B2GP-PLYP-D3(BJ)//ωB97X-D3(BJ) run on Cl atom loss from gaseous BCl2(NiPr2) to form BCl(NiPr2) (remark: not checked against measurements) finished: ΔE_diss(0 K) = 4.98 eV
CCSD(T)//ωB97X-D3(BJ) run on gas-phase dissociation GaF3(OMe2) → GaF2(OMe2) + F (remark: not checked against measurements) finished: ΔE_diss(0 K) = 5.73 eV
ωB97M-V//ωB97X-D3(BJ) run on gas-phase dissociation ScH(iPr)2 → ScH(iPr) + iPr (remark: not checked against measurements) finished: ΔE_diss(0 K) = 2.66 eV
CCSD(T)//ωB97X-D3(BJ) run on cleavage of the TaCl5–PH3 bond in gas-phase TaCl5(PH3) (remark: not checked against measurements) finished: ΔE_diss(0 K) = 0.64 eV
ωB97M-V//ωB97X-D3(BJ) run on gas-phase dissociation SiF3(iPr-amd) → SiF3 + iPr-amd, iPr-amd: N,N'-diisopropylacetamidinato (remark: not checked against measurements) finished: ΔE_diss(0 K) = 4.87 eV
PBE0-D3(BJ)//ωB97X-D3(BJ) run on gas-phase dissociation La(NMe2)3 → La(NMe2)2 + NMe2 (remark: not checked against measurements) finished: ΔE_diss(0 K) = 3.25 eV
CCSD(T)//ωB97X-D3(BJ) run on gas-phase dissociation AcOtBu → tBu + OAc, parent molecule: tert-butyl acetate (remark: not checked against measurements) finished: ΔE_diss(0 K) = 3.84 eV
PBE0-D3(BJ)//ωB97X-D3(BJ) run on gas-phase dissociation SbCl2(NEtMe) → SbCl2 + NEtMe (remark: not checked against measurements) finished: ΔE_diss(0 K) = 2.28 eV